DFT results

With PBEsol, we obtain for PbSnTe₂ (#160) (+2.4% strain along the [11̄00] axis, no transverse cell relaxation) an E_strained − E_unstrained of 3.279 meV atom⁻¹ and a σ (uniaxial, tension positive) of 1.306 GPa.